Calculated properties

crystal  space group  theory  remark  result
Sr2Ca2NF5  Immm  HSE06  -  calculated direct band gap 3.27 eV
CaGa2P2  P63/mmc  r²SCAN+rVV10  -  calculated direct band gap 1.35 eV
Ag2CdGeTe4  I-4  HSE06  -  calculated direct band gap 0.79 eV; calculated E_gap with SO coupling 0.54 eV
Tb2TeS2  Immm  HSE06  4f levels left out  calculated direct band gap 2.87 eV; calculated E_gap with SO coupling 2.38 eV
Bi3ScO6  R-3  HSE06  -  calculated direct band gap 3.61 eV; calculated E_gap with SO coupling 3.20 eV
TlPt2S3  P-3m1  HSE06  -  calculated direct band gap 1.77 eV; calculated E_gap with SO coupling 1.69 eV; density ρ 8.33 g/cc; signed distance to the hull of all other phases (positive above) -38 meV atom⁻¹
YBiTe3  R3m  HSE06  -  calculated direct band gap 1.45 eV; calculated E_gap with SO coupling 0.17 eV
Cs2PbTe2  P21/c  HSE06  -  calculated direct band gap 1.76 eV; calculated E_gap with SO coupling 1.37 eV